First-principles data

Compound; Space group; Case; Method; Vacuum work function [eV]
AgCuAl; R3m; (11-20) surface, 4.3 Å film; DFT (PBE); 4.45
(010)-oriented orthorhombic ZrPtGe₂ surface; Pmn2₁, orthorhombic; slab thickness = 18.6 Å; r2SCAN+SOC; 3.79
(111)-oriented cubic NaTh₃ surface; Pm3̄m, cubic; slab thickness = 5.7 Å; DFT (PBEsol); 3.52
(101̄0)-oriented hexagonal NiSe surface; -; slab thickness = 6.3 Å; DFT (LDA); 5.19